Crystal, Symmetry, Case, Theory, Remark, Result
Be3ZnO4, I-42m, K interstitial, r2SCAN, with one Be atom pushed out of its site, excess volume of the cell with one added K atom over the pristine cell 27.6 Å^3
Hg2MgSe2S, Cmc21, K interstitial, r²SCAN+rVV10, -, excess volume of the cell with one added K atom over the pristine cell 30.2 Å^3; total magnetic moment of the cell with one extra K atom relative to the pristine cell 0.00 μ_B
orthorhombic TiGd2O5, -, K interstitial, r2SCAN, -, excess volume of the cell with one added K atom over the pristine cell 13.9 Å^3; total magnetic moment of the cell with one extra K atom relative to the pristine cell 1 μ_B